Simulation summary

When a Si atom (in C6H15NSi; bonded to H and N, and to N and 3 Ta of the surface) of reacted SiH3(NiPr2) (split into C6H16NSi (on N and Ta) and H (on Ta)) on bare cubic TaN(100), distorted (coverage 0.65 per nm²) is calculated with RPBE ΔSCF on r²SCAN+rVV10 geometries (remark: its lab check passed, but had no case like this; the thin slab distorts; the surface is metastable, as it has a lower form; the slab is probably too thin, so it may be 0.4 eV off; other products may be lower), the core-level Si 2p3/2 binding energy (from the Fermi level, calibrated to one measured line) is 100.61 eV.

When a surface Si atom (bonded to F and 3 O, and to N of the adsorbate; 1.2 Å below the adsorbate-free surface's top heavy atom) beside intact adsorbed SiMe3(NMe2) on α-cristobalite SiO2(101) with 4.9 F per nm² (coverage 0.61 per nm²) is calculated with r²SCAN ΔSCF on r²SCAN+rVV10 geometries (remark: its lab check passed, but had no case like this), the core-level Si 2p3/2 binding energy (from the vacuum level of the adsorbate-free surface, calibrated to one measured line) is 109.50 eV, the core-level Si 2p3/2 binding-energy shift (relative to the substrate's own line) is -0.28 eV, the initial-state part of the Si 2p3/2 shift (relative to the substrate's own line) is 0.04 eV and the final-state (screening) part of the Si 2p3/2 shift (relative to the substrate's own line) is -0.32 eV.

We ran PBEsol ΔSCF on r²SCAN+rVV10 geometries on a surface Si atom (bonded to 3 Si, and to C of the adsorbate; 0.2 Å below the adsorbate-free surface's top heavy atom) beside reacted AlEt3 (split into C4H10Al (on Si) and C2H5 (on Si)) on bare Si(100), with buckled dimers (p(2×2)) (coverage 0.85 per nm²) (remark: its lab check passed, but had no case like this; other products may be lower) and found that its core-level Si 2p3/2 binding energy (from the vacuum level of the adsorbate-free surface, calibrated to one measured line) is 104.46 eV and its core-level Si 2p3/2 binding-energy shift (relative to the substrate's own line) is 0.12 eV.

We ran RPBE ΔSCF on r²SCAN+rVV10 geometries on a surface Si atom (bonded to 4 Ni and Si, and to N of the adsorbate; level with the adsorbate-free surface's top heavy atom) beside intact adsorbed Co(CO)3(NO) on clean (010) face of orthorhombic NiSi (Pnma, shortest axis b) (coverage = 0.89/nm2) (remark: its lab check passed, but had no case like this; the thin slab distorts; the surface is metastable, as it has a lower form; partly dissociated, with a bond stretched by over 18%; a bond of the surface opens) and found that its core-level Si 2p3/2 binding energy (from the Fermi level, calibrated to one measured line) is 99.61 eV and its core-level Si 2p3/2 binding-energy shift (relative to the substrate's own line) is -0.07 eV.

When a surface Si atom (bonded to 2 Si and 2 Ti, and to O of the adsorbate; 0.1 Å below the adsorbate-free surface's top heavy atom) beside reacted O2 (split into 2 × O (on Si and Ti)) on bare C54-TiSi2(001) (coverage 0.64 per nm²) is calculated with PBEsol ΔSCF on r²SCAN+rVV10 geometries (remark: its lab check passed, but had no case like this; the thin slab distorts; the surface is metastable, as it has a lower form; other products may be lower), the core-level Si 2p3/2 binding energy (from the Fermi level, calibrated to one measured line) is 99.93 eV and the core-level Si 2p3/2 binding-energy shift (relative to the substrate's own line) is 0.78 eV.

We ran HSE06 ΔSCF on r²SCAN+rVV10 geometries on a Si atom (in SiH2; bonded to 2 H, and to O and Al of the surface) of reacted SiH2 (turned into H3OSi (with OH from the slab, on Al)) on OH-terminated amorphous Al2O3 (7.2 OH nm⁻²) (coverage = 0.90/nm2) (remark: its lab check passed, but had no case like this; one small patch, and a learned potential made the glass; the surface is metastable, as it has a lower form; other products may be lower) and found that its core-level Si 2p3/2 binding energy (from the vacuum level of the adsorbate-free surface, calibrated to one measured line) is 105.51 eV.

We ran RPBE ΔSCF on r²SCAN+rVV10 geometries on a Si atom (bonded to 3 Ru of the surface) of intact adsorbed SiH3 on bare Ru(0001) (coverage 0.99 per nm²) (remark: its lab check passed, but had no case like this; at best metastable, as a reacted form is lower) and found that its core-level Si 2p3/2 binding energy (from the Fermi level, calibrated to one measured line) is 99.17 eV.

When a surface Si atom (bonded to H, 3 Co and 3 Si; 0.1 Å below the adsorbate-free surface's top heavy atom) beside reacted SiH3(NEt2) (split into C4H12NSi (on Co and Si) and H (on Co and Si)) on CoSi2(111) without adsorbates, its outer trilayer consisting of one Co plane between two Si planes (coverage = 0.91/nm2) is calculated with PBEsol ΔSCF on r²SCAN+rVV10 geometries (remark: its lab check passed, but had no case like this; other products may be lower), the core-level Si 2p3/2 binding energy (from the Fermi level, calibrated to one measured line) is 99.35 eV and the core-level Si 2p3/2 binding-energy shift (relative to the substrate's own line) is -0.23 eV.